Simulation summary

* CuPO2H2 [C2/m]: PBE+D3(BJ) CBM effective mass 0.90 mₑ
* selenium (Se) [P3221], pressurized to 4.5 GPa: PBE+D3(BJ) enthalpy relative to the C2/m phase -57.91 meV/atom